Computed values

According to r²SCAN, Sr2Au6ZnSi (space group R-3m) has an average volume of strontium atoms by Bader partitioning of 20.7 Å³, an average volume of gold atoms by Bader partitioning of 27.0 Å³, an average volume of zinc atoms by Bader partitioning of 13.1 Å³ and an average volume of silicon atoms by Bader partitioning of 10.3 Å³. According to r²SCAN+U, RbZrVF7 (space group Cmcm) has an average volume of rubidium atoms by Bader partitioning of 26.3 Å³, an average volume of zirconium atoms by Bader partitioning of 9.5 Å³, an average volume of vanadium atoms by Bader partitioning of 10.3 Å³ and an average volume of fluorine atoms by Bader partitioning of 15.0 Å³.